{"compound": "gas-phase abstraction Pt(MeCp)(CH3)3 + CF3 → Pt(MeCp)(CH2)(CH3)2 + CHF3", "method": "ωB97M-V//ωB97X-D3(BJ)", "Eckart tunneling factor at the highest transition state (100 °C)": 3.8, "Eckart tunneling factor at the highest transition state (200 °C)": 2.4, "Eckart tunneling factor at the highest transition state (300 °C)": 1.8, "Eckart tunneling factor at the highest transition state (400 °C)": 1.6}
{"compound": "gas-phase ligand exchange between Ti(CH₃)Cl₃ and SiH₂I₂ to form TiCl₃I and SiH₂ICH₃", "method": "ωB97M-V//ωB97X-D3(BJ)", "Eckart tunneling factor at the highest transition state (100 °C)": 1, "Eckart tunneling factor at the highest transition state (200 °C)": 1, "Eckart tunneling factor at the highest transition state (300 °C)": 1, "Eckart tunneling factor at the highest transition state (400 °C)": 1}
{"compound": "the gas-phase silylation RuOF4 + SiHCl3 → RuO(SiCl3)F3 + HF", "method": "ωB97M-V//ωB97X-D3(BJ)", "Eckart tunneling factor at the highest transition state (100 °C)": 3.6, "Eckart tunneling factor at the highest transition state (200 °C)": 2, "Eckart tunneling factor at the highest transition state (300 °C)": 1.6, "Eckart tunneling factor at the highest transition state (400 °C)": 1.4}
{"compound": "gas-phase ligand exchange between ZnH(C₂H₅) and SiH₄ to form ZnH₂ and SiH₃CH₂CH₃", "method": "ωB97M-V//ωB97X-D3(BJ)", "Eckart tunneling factor at the highest transition state (100 °C)": 1.1, "Eckart tunneling factor at the highest transition state (200 °C)": 1.1, "Eckart tunneling factor at the highest transition state (300 °C)": 1.1, "Eckart tunneling factor at the highest transition state (400 °C)": 1}